Computed values

PET-MAD-S 1.6 (machine-learned potential) gives BeZn3Se3S (R3m, No. 160) a polycrystalline shear modulus in the Voigt-Reuss-Hill approximation of 36.76 GPa, a Young's modulus E in the Hill approximation of 93.32 GPa, a maximum zone-centre phonon frequency ω_max of the modelled cell of 484.2 cm⁻¹, a ΔH_mix relative to BeZn3Se4 (P-43m) and BeZn3S4 (P-43m) of 8.521 meV per atom, a ν_VRH of 0.269 and a polycrystalline longitudinal elastic wave velocity vl of 4.918 km s⁻¹.